Simulation summary

PBEsol gives monoclinic Ba<sub>3</sub>Pb<sub>3</sub>Ta<sub>4</sub>S<sub>16</sub> (space group C2/m) a Ta-site bond length averaged over the 4 nearest neighbours of 2.263 Å.